Simulation summary

Q: What does PET-OMat-S (machine-learned potential) give for SrCu2Ga3 (No. 191) (remark: without LO-TO splitting)?
A: The highest phonon wavenumber at q = 0 (without LO–TO splitting) is 216 cm⁻¹.